surface-bound W(CH3)6 on silicon-terminated tetragonal WSi2(112) by rev-vdW-DF2 → longest tungsten-carbon bond length in the adsorbate 2.19 Å